{"compound": "Ca8La8Mn7Fe8SiO48", "space_group": "P1", "method": "r2SCAN+U", "modulus of rigidity (G) [GPa]": 97, "Young's modulus E [GPa]": 247}
{"compound": "CsFeF3", "space_group": "C2/c", "method": "r2SCAN+U", "modulus of rigidity (G) [GPa]": 22, "Young's modulus E [GPa]": 59}
{"compound": "Pd4GeSb", "space_group": "Pnma", "method": "r2SCAN+rVV10", "modulus of rigidity (G) [GPa]": 22, "Young's modulus E [GPa]": 63}
{"compound": "Tb2In3Sn3", "space_group": "Pmmm", "method": "r2SCAN+rVV10", "modulus of rigidity (G) [GPa]": 22, "Young's modulus E [GPa]": 61}
{"compound": "pyrochlore Mn2Sb2O7", "method": "DFT-r2SCAN", "modulus of rigidity (G) [GPa]": 96, "Young's modulus E [GPa]": 243}
{"compound": "Y3BiO", "space_group": "Pm-3m", "method": "r2SCAN+rVV10", "modulus of rigidity (G) [GPa]": 6, "Young's modulus E [GPa]": 17}
{"compound": "Ni3Zn", "space_group": "P63/mmc", "method": "DFT-r2SCAN", "modulus of rigidity (G) [GPa]": 72, "Young's modulus E [GPa]": 192}
{"compound": "YPd2Si", "space_group": "Pnma", "method": "DFT-r2SCAN", "modulus of rigidity (G) [GPa]": 52, "Young's modulus E [GPa]": 138}
{"compound": "LaRhGe3", "space_group": "I4mm", "method": "DFT-r2SCAN", "modulus of rigidity (G) [GPa]": 51, "Young's modulus E [GPa]": 132}
{"compound": "Ca3Te2Se", "space_group": "P-3m1", "method": "r2SCAN+rVV10", "modulus of rigidity (G) [GPa]": 30, "Young's modulus E [GPa]": 74}
{"compound": "Ba2As2Se5", "space_group": "P21", "method": "DFT-r2SCAN", "modulus of rigidity (G) [GPa]": 14, "Young's modulus E [GPa]": 36}
{"compound": "Y6In2O", "space_group": "P-3m1", "method": "DFT-r2SCAN", "modulus of rigidity (G) [GPa]": 41, "Young's modulus E [GPa]": 101}
{"compound": "Na23Ba6Ag", "space_group": "Fm-3m", "method": "DFT-r2SCAN", "modulus of rigidity (G) [GPa]": 5, "Young's modulus E [GPa]": 13}
{"compound": "Cu4ZnGe2S7", "space_group": "Cc", "method": "DFT-r2SCAN", "modulus of rigidity (G) [GPa]": 37, "Young's modulus E [GPa]": 97}
{"compound": "MgRh2Ir", "space_group": "Imm2", "method": "DFT-r2SCAN", "modulus of rigidity (G) [GPa]": 105, "Young's modulus E [GPa]": 273}
{"compound": "Hf4PdAu", "space_group": "P4/mmm", "method": "DFT-r2SCAN", "modulus of rigidity (G) [GPa]": 57, "Young's modulus E [GPa]": 150}
{"compound": "Sc4TlS2", "space_group": "Cmcm", "method": "DFT-r2SCAN", "modulus of rigidity (G) [GPa]": 47, "Young's modulus E [GPa]": 120}
{"compound": "IrGe4", "space_group": "P3121", "method": "DFT-r2SCAN", "modulus of rigidity (G) [GPa]": 69, "Young's modulus E [GPa]": 175}
{"compound": "NbMoO4", "space_group": "Cmmm", "method": "r2SCAN+U+rVV10", "modulus of rigidity (G) [GPa]": 81, "Young's modulus E [GPa]": 216}
{"compound": "HfW7Si16O48", "space_group": "C2", "method": "r2SCAN+U", "modulus of rigidity (G) [GPa]": 37, "Young's modulus E [GPa]": 99}
{"compound": "Sc7CrHf16N16", "space_group": "Fmmm", "method": "DFT-r2SCAN", "modulus of rigidity (G) [GPa]": 109, "Young's modulus E [GPa]": 271}
{"compound": "Pd3Te8", "space_group": "R-3", "method": "r2SCAN+rVV10", "modulus of rigidity (G) [GPa]": 32, "Young's modulus E [GPa]": 83}
{"compound": "LaGdO2", "space_group": "I41/amd", "method": "DFT-r2SCAN", "modulus of rigidity (G) [GPa]": 73, "Young's modulus E [GPa]": 187}
{"compound": "famatinite-type In3GaAs4", "space_group": "I-42m", "method": "r2SCAN+rVV10", "modulus of rigidity (G) [GPa]": 32, "Young's modulus E [GPa]": 83}